DFT results

We ran LDA on AgBiF4 (R-3m, No. 166) and found that its lowest optical phonon at the zone centre (negative if imaginary) is 45.51 cm⁻¹, its mean electronic relative permittivity is 3.551, its long-wavelength refractive index (mean over directions) is 1.885 and its birefringence (extraordinary less ordinary index) is 0.070.
When barium titanate (C222_1, No. 20) (under biaxial strain of +2.4% in the (001) plane, other dimensions fixed) is calculated with PBEsol, the hole mass (harmonic mean over directions) is 1.766 m_e and the mean in-plane stress, positive in tension is 6.440 GPa.
When Al4NPAs2 (Cm) is calculated with PET-OMat-S (machine-learned potential), the lowest optical phonon at the zone centre (negative if imaginary) is 75.64 cm⁻¹.
When ordered Zr0.2Hf0.8N (Immm, No. 71) is calculated with AM05, the theoretical band gap is 0.00 eV.
When ZrGeO4 (I41/a) (-1.2% biaxial strain in the (110) plane) is calculated with HSE06@PBE, the theoretical band gap is 6.00 eV.
When SrCuGaP2 (I-4m2, No. 119) is calculated with PET-OMat-S (machine-learned potential), the volume is 19.5 Å³/atom.
When Cd2ZnS2Se (Imm2) (+2% uniaxial strain along [100]) is calculated with PBEsol, the hole mass (harmonic mean over directions) is 0.276 m_e, the energy relative to the unstrained cell is 1.522 meV/atom and the uniaxial stress, positive in tension is 1.122 GPa.
We ran PBE+U on PbFeCr4O8 (I-4m2) and found that its largest spin moment on one atom is 3.730 μB.